First-principles data

| Crystal | Space group | System | Functional | Remark | Formation energy [eV per atom] |
|---|---|---|---|---|---|
| NiAs-type ScTe | - | - | PET-OMat-S (machine-learned potential) | - | -1.18 |
| MgCoPtIn | P4/mmm, No. 123 | superlattice with 1/1 periodicity | DFT-LDA | doubtful: it includes the strain energy of another functional's geometry | -0.30 |